| compound | system | theory | result |
|---|---|---|---|
| (110) surface of silicon with every outermost atom terminated by a single fluorine atom | etch step (*Si)(*SiF)2SiF + MeOH(g) → (*Si)(*SiF)2Si(OCH3) + HF(g) (MeOH replacing F), simulation box with 1.25 nm² in-plane area | r2SCAN+rVV10 | out-of-plane dipole change per cell at the transition state (relative to the surface before reaction, positive outwards) 0.67 e Å; Hirshfeld (stockholder) charge of the reacting silicon atom in the activated complex 0.17 e; Hirshfeld (stockholder) charge of the reacting fluorine atom in the activated complex -0.23 e; Hirshfeld (stockholder) charge of the reacting oxygen atom in the activated complex -0.10 e; Hirshfeld (stockholder) charge of the reacting hydrogen atom in the activated complex 0.14 e; change in outward dipole moment per cell after the reaction step and removal of any gaseous product, relative to the surface before the step 0.33 e Å |
| F-terminated α-cristobalite SiO2(101) (4.9 F nm⁻²) | etch step (*O)SiF3 + COF2(g) → *OCOF + SiF4(g) (COF2 breaking the last Si-O back bond; once the site has reacted with 2 HF), simulation box with 1.63 nm² in-plane area | r2SCAN+rVV10 | change in outward dipole moment per cell after the reaction step and removal of any gaseous product, relative to the surface before the step -0.24 e Å |